DFT results

Crystal; Symmetry; Case; Functional; Remark; Total effective activation energy Q for diffusion by Ca_i at 300 °C, sum of interstitial formation and migration terms [eV]
CaAl₂; Fd3̄m, no. 227; Ca-rich by 0.2 at.%; RPBE + dilute-defect thermodynamics; "the same calculation in r2SCAN missed its lab check on diffusion in compounds; a lower path may exist"; 3.81